DFT results

[r2SCAN+rVV10] Rb6PbBr8 (No. 148): formation energy = -1.79 eV/atom